Simulation summary

Calculations on CH3CH2CH2CH3 adsorbed on Al/Cu-terminated η2-CuAl(001) (axes b < c < a) with rev-vdW-DF2 (remark: this method missed its lab check on binding energies) yield a harmonic free energy of adsorption at 10 Pa (200 °C) of 0.70 eV, a harmonic free energy of adsorption at 10 Pa (300 °C) of 0.92 eV and a harmonic free energy of adsorption at 10 Pa (400 °C) of 1.14 eV.

Calculations on an O atom (neighbours Zn at 1.91 Å (which has 3 O), Zn at 2.07 Å (4 O), Zn at 2.14 Å (4 O), In at 2.14 Å (5 O); 2.35 Å from the defect) at an O vacancy (charge +2; the missing O was bonded to 1 In and 3 Zn; nearest metals Zn at 1.7 Å, Zn at 1.9 Å, Zn at 2.5 Å, In at 2.7 Å and Zn at 3.3 Å) in amorphous In-Zn oxide (In:Zn = 1:5) with r2SCAN (remark: such values missed their lab check; a learned potential made the glass; includes a lasting rearrangement of the glass) yield a quadrupole coupling C_Q of ¹⁷O of -3.21 MHz and a field-gradient asymmetry η of 0.62.